First-principles data

DFT-r2SCAN run on amorphous Ga-Zn oxide (Ga:Zn = 1:5), Zn atom (bonded to 4 O at 1.90 to 1.98 Å), defect-free, quenched sample 6 (remark: such values missed their lab check; a learned potential made the glass) finished: ⁶⁷Zn quadrupolar coupling constant C_Q = -17.4 MHz, quadrupolar asymmetry parameter η_Q = 0.71